Simulation summary

Q: What does ωB97M-V//PBE0-D3(BJ) give for the gas-phase reaction Ta(NEt)(NEt2)3 → Ta(NEt)(NEt2)2 + NEt2 (remark: not checked against measurements)?
A: The bond dissociation enthalpy at 298 K is 380.5 kJ/mol, the Gibbs energy of reaction at 298 K and 1 bar is 316 kJ/mol, the Gibbs energy of reaction at 500 K and 1 bar is 271 kJ/mol and the Gibbs energy of reaction at 700 K and 1 bar is 227 kJ/mol.

Task: estimate the RPBE ΔSCF on r²SCAN+rVV10 geometries result for a Si atom (bonded to 4 Cl) of intact adsorbed SiCl4 on bare C54-TiSi2(001) (coverage 0.64 per nm²) (remark: its lab check passed, but had no case like this; the thin slab distorts; the surface is metastable, as it has a lower form; at best metastable, as a reacted form is lower).
Answer: core-level Si 2p3/2 binding energy (from the Fermi level, calibrated to one measured line) 103.17 eV and core-level Si 2p3/2 binding-energy shift (relative to the substrate's own line) 4.09 eV

Q: What does HSE06 on r²SCAN geometries give for an O atom (bonded to 2 In and 1 Ga; 3.35 Å from the defect) at interstitial H (charge +1; as a hydroxyl; nearest metals In at 2.7 Å, In at 2.8 Å, Zn at 2.9 Å, In at 3.2 Å and In at 3.6 Å) in amorphous InGaZnO4 of low density (4.75 g/cm³) (remark: such values missed their lab check; a learned potential made the glass; includes a lasting rearrangement of the glass; the sign means little, as η is near 1)?
A: The quadrupole coupling C_Q of ¹⁷O is 3.98 MHz.

Task: estimate the HSE06 result for V_O + H near the interface of a-Al2O3 on a-InGaZnO4 (6.6 Å into the amorphous InGaZnO4 from interface 2) (remark: one site in one model; a lower structure may be missing; the passivant doesn't stay bonded at the defect; includes a wider rearrangement of the stack; not checked against measurements).
Answer: binding energy (positive if bound) relative to interstitial H 4.7 Å into the amorphous InGaZnO4 (Fermi level at the VBM of amorphous InGaZnO4) -0.21 eV and binding energy (positive if bound) relative to interstitial H 4.7 Å into the amorphous InGaZnO4 (Fermi level at mid-gap of amorphous InGaZnO4) -0.21 eV